Simulation summary

At the RPBE ΔSCF on r²SCAN+rVV10 geometries level, a surface Ti atom (bonded to 6 Si, and to O of the adsorbate; level with the adsorbate-free surface's top heavy atom) beside reacted SOCl2 (split into S (on Si and Ti), O (on Si and Ti) and 2 × Cl (on Ti)) on TiSi2(001) (Strukturbericht C54, clean surface) (coverage 0.64 × 10¹⁴ cm⁻²) (remark: its lab check passed, but had no case like this; the thin slab distorts; the surface is metastable, as it has a lower form; its calibration, in a metal, may not carry over; other products may be lower) shows a Ti 2p3/2 core-level binding energy relative to E_F (calibrated against one experimental peak) of 454.16 eV.